Simulation summary

According to SevenNet-l3i5+D3(BJ) (machine-learned potential), Br6 C18 (#43) (P = 3 GPa) has a min. optical phonon freq. at Γ (imag. as negative) of 18.26 cm⁻¹.

According to PET-OMAD-S+D3(BJ) (machine-learned potential), Be1 Cu2 Ge1 S4 (#82) has a min. optical phonon freq. at Γ (imag. as negative) of 83.04 cm⁻¹.

At the PET-MAD-S 1.6+D3(BJ) (machine-learned potential) level, I6 Li2 Te1 (#148) shows a min. optical phonon freq. at Γ (imag. as negative) of 54.26 cm⁻¹.

At the HSE06 hybrid DFT level, Ga2 Mg6 Ni1 (#189) shows a min. optical phonon freq. at Γ (imag. as negative) of 65.71 cm⁻¹.

At the rVV10 level, C10H8Cl2F2N2Pt (#2) shows a min. optical phonon freq. at Γ (imag. as negative) of 57.00 cm⁻¹.

At the MACE-MPA-0 (machine-learned potential) level, MoCoGe (Pnma) shows a min. optical phonon freq. at Γ (imag. as negative) of 68.96 cm⁻¹.

According to r2SCAN meta-GGA, C2 Gd1 (#15) has a min. optical phonon freq. at Γ (imag. as negative) of 87.27 cm⁻¹.

At the DFT (PBEsol) level, V7Cu (Im-3m) shows a min. optical phonon freq. at Γ (imag. as negative) of 130.6 cm⁻¹.

According to r2SCAN meta-GGA, Ge1 O4 Si1 (#216) has a min. optical phonon freq. at Γ (imag. as negative) of -125.2 cm⁻¹.

At the SevenNet-0 (machine-learned potential) level, Ag1 Ca1 Pd1 (#74) shows a min. optical phonon freq. at Γ (imag. as negative) of 40.64 cm⁻¹.

At the Stillinger-Weber (force field) level, Hg6 S5 Te1 (#146) shows a min. optical phonon freq. at Γ (imag. as negative) of 50.35 cm⁻¹.

At the DFT (PBEsol) level, Mo2RuCo (P4/mmm) shows a min. optical phonon freq. at Γ (imag. as negative) of 122.3 cm⁻¹.